| formula | symmetry | method | E_f [eV per atom] |
|---|---|---|---|
| Ni6HfGe4 | P-6m2, #187 | vdW-DF2 | -0.19 |
| Sc2FeIn | P4/mmm | DFT-PBEsol | -0.36 |